1. CoRhPd$_4$ in #12: DFT (r2SCAN) average volume per atom 14.3 Å³/atom
2. RhPdP in #216: DFT (r2SCAN) ⟨q$_{Bader}$⟩(Rh) 0.00 e, ⟨q$_{Bader}$⟩(Pd) -0.02 e, ⟨q$_{Bader}$⟩(P) 0.02 e
3. CeCuSn in #194: DFT (r2SCAN) Sn 5s electron count per atom (filled states) 1.4, occupied Sn 5s band center relative to the Fermi level -7.57 eV, Sn 5p electron count per atom (filled states) 3.3, occupied Sn 5p band center relative to the Fermi level -2.07 eV
4. BiIn$_2$RuO$_8$ in #65: DFT (r2SCAN) magnitude of the In quadrupole coupling constant 70.0 MHz, maximum indium nuclear quadrupole resonance (NQR) frequency 11.7 MHz, Ru-site V$_{zz}$ -18.7 ×10²¹ V/m², asymmetry parameter of the electric field gradient at Ru 0.29, magnitude of the Ru quadrupole coupling constant 208 MHz, maximum ruthenium nuclear quadrupole resonance (NQR) frequency 61.4 MHz
5. TaWMoCr in #216: DFT (r2SCAN) theoretical E$_g$ 0.00 eV
6. Nb6Pd5Au in Immm: DFT (r2SCAN) ε$_2$^inter(3 eV) 15, ε$_2$^inter(5 eV) 11
7. Ag$_2$PtBr$_8$ in #12: r²SCAN+SOC spin-splitting energy ΔE (VB) 0.00 meV, valence-band linear Rashba/Dresselhaus spin-splitting coefficient 0.00 eV Å, CB spin splitting 0.00 meV, SOC-induced spin-splitting parameter α (conduction band) 0.00 eV Å
8. RbV3O6(SeO3)2 in P63: DFT (r2SCAN) formation energy relative to the convex hull 0.0 meV/atom, cohesive energy 4.94 eV per atom, D$_{calc}$ 3.88 g/cm^3